Computed values

HISS gives C on O's site near the interface of amorphous SiO2 on amorphous InGaZnO4 (model 2) (2.0 Å into the amorphous InGaZnO4 from interface 1) (remark: one site in one model; one charge is only metastable; the glass itself may hold the carrier; includes a wider rearrangement of the stack; an unsure charge correction; the same calculation in HSE06 missed its lab check) a transition level above valence band of amorphous InGaZnO4 (+4/+3) of 3.72 eV.